crystal; case; functional; remark; result
α-cristobalite SiO2(101) with 4.9 single silanols per nm²; band of the O-H stretch of weakly hydrogen-bonded OH bonded to Si (2 modes per cell) at the reacting site before the step O-H* + SiPh(OMe)3 → O-SiPh(OMe)2* + MeOH, 1.6 nm² cell; r²SCAN+rVV10; not checked against measurements; infrared intensity (per cell, field normal to the surface) 36 km/mol
(2×1) Si(001) with H termination everywhere else; band of the rock of CH3 bonded to Ge (2 modes per cell) at the reacting site after the step SiH3CH3(g) → SiH3* + CH3* (at the two atoms of one dimer (bare Ge and bare Ge)), computational cell 2.4 nm² in area; rev-vdW-DF2; "not checked against measurements; the product may have lower forms"; infrared intensity (per cell, field normal to the surface) 0.3 km/mol
germanium (100)-(2×1) surface with one OH group and one hydrogen atom per dimer and the groups lined up on one side of the row; band of the bend of OH bonded to Ge (2 modes per cell) at the reacting site before the step O-H* + Hf(NMe2)4 → O-Hf(NMe2)3* + HNMe2, computational cell 1.3 nm² in area; PBEsol; "not checked against measurements; rough, from few k-points"; infrared intensity (per cell, summed over both in-plane directions) 470 km/mol
hydroxylated α-Al2O3(0001) with a bridging OH density of 15.3 nm⁻²; "band of the O-H stretch of hydrogen-bonded OH bonded to two Al and Mo (the higher in wavenumber of 2 such; one mode per cell) at the reacting site after the step O-H* + MoOCl4 → O-MoOCl3* + HCl, computational cell 1.4 nm² in area"; PBEsol; "not checked against measurements; the product may have lower forms"; infrared intensity (per cell, field normal to the surface) 3.8 km/mol
hydroxylated (-111)-oriented monoclinic HfO2 surface with 2.3 × 10¹⁴ terminal and 2.3 × 10¹⁴ bridging OH per cm²; band of the O-H stretch of weakly hydrogen-bonded OH bonded to Hf (one mode per cell) at the reacting site after the step Mo(CO)6 → Mo(CO)5* + CO, computational cell 1.3 nm² in area; rev-vdW-DF2; "not checked against measurements; the product may have lower forms"; infrared intensity (per cell, field normal to the surface) 8.4 km/mol
β-Si3N4(0001) with surface densities of 6.0 nm⁻² for NH2 and 6.0 nm⁻² for NH; "band of the rock of CH3 bonded to N (mixed with the rock of CH3 bonded to C; the higher in wavenumber of 2 such; 3 modes per cell) at the reacting site after the step N-H* + Hf(NEtMe)4 → N-Hf(NEtMe)3* + HNEtMe, computational cell 1.5 nm² in area"; PBEsol; "not checked against measurements; the product may have lower forms"; infrared intensity (per cell, field normal to the surface) 4.9 km/mol
otherwise hydrogen-covered (11-20) face of 4H-SiC; "band of the Si-H stretch of SiH3 bonded to C (mixed with the Si-H stretch of SiH bonded to three C; the lower in wavenumber of 2 such; 2 modes per cell) at the reacting site after the step SiH4(g) → SiH3* + H* (at two bonded surface atoms (bare Si and bare C)), computational cell 1.1 nm² in area"; rev-vdW-DF2; "not checked against measurements; the product may have lower forms"; infrared intensity (per cell, field normal to the surface) 56 km/mol
Y2O3(111) (bixbyite, hydroxylated, 3.1 bridging OH/nm²); "band of the bend of OH bonded to three Y (the lower in wavenumber of 2 such; 6 modes per cell), computational cell 1.9 nm² in area"; r²SCAN+rVV10; not checked against measurements; infrared intensity (per cell, field normal to the surface) 14 km/mol
(3 OH + H2O)/GaN(0001) with one adsorbate atop every surface Ga; "band of the torsion of OH2 bonded to Ga (mixed with the bend of OH bonded to Ga; the highest in wavenumber of 3 such; one mode per cell), computational cell 1.0 nm² in area"; PBEsol; "not checked against measurements; the slab has an unscreened polarization field; rough, from few k-points"; infrared intensity (per cell, summed over both in-plane directions) 140 km/mol